DFT results

formula & symmetry & method & result \\
\hline
calcium lutetium oxide (CaLu2O4) & Cmcm & r²SCAN & square root of the a-axis mean-square displacement of Ca at 298 K 0.075 angstrom; u_rms(Ca) along b at 298 K 0.077 angstrom; root-mean-square displacement of calcium along the c axis at 298 K 0.110 angstrom; square root of the a-axis mean-square displacement of Lu at 298 K 0.063 angstrom; u_rms(Lu) along b at 298 K 0.062 angstrom; root-mean-square displacement of lutetium along the c axis at 298 K 0.067 angstrom \\
Ca3SeO6 & R-3 & r²SCAN & root-mean-square displacement of calcium along the c axis at 298 K 0.079 angstrom; rms displacement of Ca perpendicular to c at 298 K 0.073 angstrom; root-mean-square displacement of selenium along the c axis at 298 K 0.062 angstrom; rms displacement of Se perpendicular to c at 298 K 0.058 angstrom; root-mean-square displacement of oxygen along the c axis at 298 K 0.083 angstrom; rms displacement of O perpendicular to c at 298 K 0.079 angstrom \\
Ba2PO3N & Pnma & r²SCAN & square root of the a-axis mean-square displacement of Ba at 298 K 0.083 angstrom; u_rms(Ba) along b at 298 K 0.094 angstrom; root-mean-square displacement of barium along the c axis at 298 K 0.096 angstrom; square root of the a-axis mean-square displacement of P at 298 K 0.070 angstrom; u_rms(P) along b at 298 K 0.074 angstrom; root-mean-square displacement of phosphorus along the c axis at 298 K 0.073 angstrom \\
lanthanum yttrium oxide (La3YO6) & R-3 & r²SCAN & root-mean-square displacement of lanthanum along the c axis at 298 K 0.075 angstrom; rms displacement of La perpendicular to c at 298 K 0.069 angstrom; root-mean-square displacement of yttrium along the c axis at 298 K 0.073 angstrom; rms displacement of Y perpendicular to c at 298 K 0.069 angstrom; root-mean-square displacement of oxygen along the c axis at 298 K 0.093 angstrom; rms displacement of O perpendicular to c at 298 K 0.086 angstrom \\
Ta2Se & P4/nmm & r2SCAN+rVV10 & root-mean-square displacement of tantalum along the c axis at 298 K 0.073 angstrom; rms displacement of Ta perpendicular to c at 298 K 0.060 angstrom; root-mean-square displacement of selenium along the c axis at 298 K 0.085 angstrom; rms displacement of Se perpendicular to c at 298 K 0.072 angstrom \\
SrVHTeO6 & P21/c & r²SCAN & square root of the a-axis mean-square displacement of Sr at 298 K 0.100 angstrom; u_rms(Sr) along b at 298 K 0.099 angstrom; root-mean-square displacement of strontium along the c axis at 298 K 0.102 angstrom; square root of the a-axis mean-square displacement of V at 298 K 0.085 angstrom; u_rms(V) along b at 298 K 0.084 angstrom; root-mean-square displacement of vanadium along the c axis at 298 K 0.103 angstrom \\
monoclinic ZnWO4 & - & r²SCAN & square root of the a-axis mean-square displacement of O at 298 K 0.082 angstrom; u_rms(O) along b at 298 K 0.086 angstrom; root-mean-square displacement of oxygen along the c axis at 298 K 0.082 angstrom \\
clinopyroxene CaMnGe2O6 & - & r2SCAN+U & square root of the a-axis mean-square displacement of Ge at 298 K 0.066 angstrom; u_rms(Ge) along b at 298 K 0.075 angstrom; root-mean-square displacement of germanium along the c axis at 298 K 0.069 angstrom; square root of the a-axis mean-square displacement of O at 298 K 0.087 angstrom; u_rms(O) along b at 298 K 0.095 angstrom; root-mean-square displacement of oxygen along the c axis at 298 K 0.088 angstrom \\